MACE-MPA-0 (machine-learned potential) predicts that Pb₂Si₃C₃Sn₂ (No. 160) has a formation energy of 0.32 eV/atom.
WC predicts that Ru₂ScRbO₆ (No. 121) has a formation energy of -1.69 eV/atom.
PET-OMat-S (machine-learned potential) predicts that ScCu2 (I4/mmm) has a formation energy of -0.26 eV/atom.
SevenNet-l3i5 (machine-learned potential) gives Ti2YScO6 (P3m1) a formation energy of -3.03 eV/atom.
PBE gives GaIn₂P₃ (No. 8) (remark: doubtful: it includes the strain energy of another functional's geometry) a formation energy of -0.30 eV/atom.
PET-MAD-S 1.6 (machine-learned potential) gives Sc2AlN3 (P-3m1) a formation energy of -1.93 eV/atom.
r2SCAN gives Ni₃CoSi₄ (No. 146) a formation energy of -0.42 eV/atom.
PBE+D3(BJ)+SOC gives Bi₂SnPb (No. 160) (remark: doubtful: it includes the strain energy of another functional's geometry) a formation energy of 0.11 eV/atom.